Task: estimate the r²SCAN result for YS2 (P21/c).
Answer: density 3.67 g/cm³, energy above competing phases 16 meV/atom and cohesive energy 5.33 eV/atom
Measurements on YS2 (phase not stated) find a density of 4.35 g/cm³ (x-ray).